DFT results

Calculations on the recoil ejection of Si from the surface of Si(100)-(2×1), with one OH and one H on each dimer, and every OH on the same side of the row (kick along the outward normal to the Si atom, which has 4 Si-Si bonds to the surface and lies 3.26 Å below the highest atom, 1.18 nm² cell at 0 K, one trajectory after a recoil of 14.11 eV) with r2SCAN molecular dynamics yield a peak restoring force on Si of 6.03 eV/Å, an upward shift of the silicon atom where the force is largest of 0.80 angstrom, an exit angle relative to the surface normal as the silicon breaks free of 31 °, a parallel kinetic energy E∥ of Si on clearing the surface of 0.50 eV, a slab kinetic energy as the Si atom clears the surface of 1.62 eV and a maximum displacement magnitude among slab atoms when the Si recoil has just cleared the surface of 3.41 angstrom.